Computed values

[GGA-PBEsol] KBaTa₂O₆ (space group No. 225): density of states within about 0.4 eV of the Fermi level = 0.168 states/eV per atom
[r²SCAN] Fe₂CoPd (space group No. 123): density of states within about 0.4 eV of the Fermi level = 0.563 states/eV per atom, spin polarisation near the Fermi level = -58.14 %, largest spin moment on one atom = 3.222 μB